DFT (PBEsol) gives C14 ZrMn2 (under uniaxial strain of -0.75% in the [11-20] direction) a net magnetic moment μ of 0.31 Bohr magnetons per atom.